Crystal; Space group; Functional; Wire-grid polarisation extinction ratio for 365 nm light [dB]; Wire-grid transmission for the passed polarisation at 365 nm [%]
VAs; Cmcm, #63; Meep, on r2SCAN; 30.5; 65